Calculated properties

Ag4AuIn5Sn2 in Cm, monoclinic by r²SCAN (remark: doubtful: the cell and its end members may not have kept one structure) => mixing enthalpy with respect to Cm Au3Ag4In5 and Cm Sn3Ag4In5 25.81 meV per atom